When K3LuSi2O8H2 (space group P-1) is calculated with r2SCAN, the net moment is 0.00 μB/atom.
When ScTc3C (space group Pm-3m) is calculated with PBEsol, the calculated band gap is 0.00 eV.